Computed values

LaTaO$_{4}$ (lanthanum tantalate) in Cmc2$_{1}$ by HSE06 → calculated min. direct gap 5.01 eV
Zr$_{5}$Sb$_{3}$O in P6$_{3}$/mcm by r2SCAN → net magnetic moment μ 0.00 Bohr magnetons per atom